HSE gives a complex of a Sc-for-Hf substitution and a W-for-Hf substitution in monoclinic HfO2 (No. 14) (remark: some electrons of W_Hf(-3) may be the host's own) a binding energy (positive if they attract) (Fermi level at the conduction band's bottom) of -0.43 eV. r²SCAN gives FeGa5(101) (No. 140) (terminated by a half layer of Ga over Ga) a tensile surface stress averaged over directions of 0.7 N/m. r2SCAN with HSE06 band edges gives the Te vacancy in ScAlTeO6 (No. 163) (remark: further charges may be stable) a transition level above valence band (+1/0) of 1.93 eV, a transition level below conduction band (+1/0) of 3.36 eV, a transition level above valence band (0/-1) of 2.62 eV, a transition level below conduction band (0/-1) of 2.68 eV, a transition level above valence band (-1/-2) of 2.63 eV and a transition level below conduction band (-1/-2) of 2.67 eV. r2SCAN with HSE06 band edges gives a N-for-O substitution in AlGeO3 (No. 162) a zero phonon line (electron capture at charge 0) of 2.59 eV, a relaxation energy (electron capture at charge 0) of 1.04 eV, a mean phonon energy (electron capture at charge 0) of 69 meV, a lower bound on the Huang Rhys factor (electron capture at charge 0) of 15.1, a classical barrier to nonradiative capture (electron capture at charge 0) of 0.57 eV and an emission peak if radiative (electron capture at charge 0) of 1.55 eV.